DFT-r2SCAN predicts that LaCuTe in #187 (same cell size and shape as LaPdTe) has a mean NN distance of 2.888 angstrom and a Cu-site bond length averaged over the 3 nearest neighbours of 2.640 angstrom.
DFT-HSE06 gives Ga2AlN2P in Imm2 (+1.5% biaxial strain in the (100) plane, other dimensions held) a mean NN distance of 2.010 angstrom, a min. Ga–1NN distance of 1.987 angstrom and a first-shell Ga bond distance (max.) of 2.036 angstrom.
DFT-r2SCAN predicts that AgAuSn2 in #123 (same cell size and shape as AgInSn2) has a mean NN distance of 3.157 angstrom and an Au-site bond length averaged over the 12 nearest neighbours of 3.174 angstrom.
DFT-r2SCAN predicts that Ba2SrMg in #123 (same cell size and shape as Ba2SrZn) has a mean NN distance of 3.787 angstrom and a Mg-site bond length averaged over the 8 nearest neighbours of 3.654 angstrom.